First-principles data

We ran optB86b-vdW on Sc2Ir3Zn (P-3m1, trigonal) and found that its density of electronic states g(E) within roughly 0.2 eV on either side of the Fermi level is 0.325 states/eV per atom. When the (10-10) facet of Ca2Pd6Sb3 (P-62m, hexagonal) (13.2 Å film) is calculated with PBEsol, the density of electronic states g(E) within roughly 0.2 eV on either side of the Fermi level is 0.471 states/eV per atom. We ran r2SCAN on the (0 0 1) facet of PtSbTe (P213, cubic) (9.8 Å film) and found that its density of electronic states g(E) within roughly 0.2 eV on either side of the Fermi level is 0.382 states/eV per atom. We ran BEEF-vdW on the (1 1 0) facet of Cs2TaF2Br4 (C2/m, monoclinic) (12.2 Å film) and found that its density of electronic states g(E) within roughly 0.2 eV on either side of the Fermi level is 0.560 states/eV per atom. We ran optB88-vdW on the (1 0 0) facet of HfRuPdGa (I-4m2, tetragonal) (4.2 Å film) and found that its density of electronic states g(E) within roughly 0.2 eV on either side of the Fermi level is 0.641 states/eV per atom. When the (10-10) facet of Y3NiCu2Al3 (P-62m, hexagonal) (18.0 Å film) is calculated with HSEsol, the density of electronic states g(E) within roughly 0.2 eV on either side of the Fermi level is 0.626 states/eV per atom. We ran PBEsol on the (11-20) facet of BaZnSi (P63/mmc, hexagonal) (6.4 Å film) and found that its density of electronic states g(E) within roughly 0.2 eV on either side of the Fermi level is 0.687 states/eV per atom. When NbV2C2 (R-3m) is calculated with r2SCAN, the density of electronic states g(E) within roughly 0.2 eV on either side of the Fermi level is 0.497 states/eV per atom, the Voigt–Reuss–Hill shear modulus is 136.6 GPa, the E_VRH is 345.3 GPa, the elastic modulus C11 is 481.6 GPa, the elastic modulus C12 is 112.6 GPa and the elastic modulus C13 is 142.6 GPa.